First-principles data

Task: estimate the HSE result for a defect pair of Hf-site La and Hf-site Y in monoclinic HfO2 [P2_1/c].
Answer: net spin magnetic moment ms at defect charge -2 0 μ_B